First-principles data

crystal; symmetry; system; theory; remark; phonon mean free path Λ corresponding to a normalized cumulative thermal conductivity of 50% [nm]
zinc indium gallium oxide (ZnInGaO4); R3m, no. 160; Co substituting for In (Co_In), ordered model, neutral, 1e20 defects/cm³, 300 K, relaxation-time approximation; PBEsol (partly with r2SCAN force constants) + T-matrix and Boltzmann transport; "the same calculation in r2SCAN missed its lab check; the real, disordered material conducts heat much less well"; 190